DFT results

## CsAcW₂O₇ in P4/mmm
r2SCAN+U results
mean Cs Bader volume: 34.7 Å^3
mean Ac Bader volume: 19.0 Å^3
mean W Bader volume: 10.3 Å^3
mean O Bader volume: 14.1 Å^3

## CeCo₄B in P6/mmm
r²SCAN results
imaginary dielectric function ε2 (interband only) at 3 eV: 19
imaginary dielectric function ε2 (interband only) at 5 eV: 6.8

## Rb₂CeAg₂Te₄ in C2/m
r2SCAN+rVV10 results
volume: 33.2 Å³/atom

## PtAg₂Zn₆ in C2/c
r²SCAN results
volume: 14.9 Å³/atom

## MoRh in P4/mmm
r²SCAN results
reflectivity at 450 nm: 67 %
reflectivity at 550 nm: 67 %
reflectivity at 633 nm: 67 %
reflectivity at 650 nm: 67 %

## Sc₃SnCN in P-3m1
r²SCAN results
unsigned quadrupole coupling constant (QCC) of N: 0.066 MHz
highest NQR transition frequency for N: 0.050 MHz

## Y₃As₂Se in P-3m1
r²SCAN results
average Y Bader charge: 1.79 e
average As Bader charge: -1.93 e
average Se Bader charge: -1.52 e

## NiAmAtO₆ in P312
r2SCAN+U results
distance between the nearest nickel and oxygen atoms: 2.06 Å
distance between the nearest astatine and oxygen atoms: 2.14 Å
distance between the nearest americium and oxygen atoms: 2.19 Å